Q: What does HSE06 ΔSCF on r2SCAN+rVV10 geometries give for a surface C atom (bonded to 3 H, and to C of the adsorbate; 1.7 Å above the adsorbate-free surface's top heavy atom) beside reacted butanal (turned into C5H11O (with CH3 from the slab, on Si)) on a-SiO2 with 2.1 OSiMe3/nm² and 2.1 OH/nm² (coverage 0.69 per nm²) (remark: its lab check passed, but had no case like this; one small patch, and a learned potential made the glass; the surface is metastable, as it has a lower form; other products may be lower)?
A: The C 1s BE (vs. E_vac of the adsorbate-free surface, one-point calibration to experiment) is 289.64 eV.